First-principles data

MACE-MPA-0 (machine-learned potential) gives a (100)-oriented surface of Ca2Pd2Bi [C2/c] (9.7 Å slab) a specific surface energy of 0.69 J/m2.

r²SCAN+D3(BJ) gives a (10-10)-oriented surface of Sc3CuZn3Si2 [P-62m] (11.1 Å slab) a DOS within ~0.2 eV of EF of 0.487 states/eV per atom.